Calculated properties

Crystal, Symmetry, Case, Method, Result
Cu0.375Ag0.625AlTe2, "I-42d, no. 122", substitutionally disordered alloy, HSE06, calculated band gap 2.1 eV
Ba3NiIr2O9, "P6_3/mmc, no. 194", -, r²SCAN, magnetisation 0.34 T; spin polarisation at Fermi level -100 %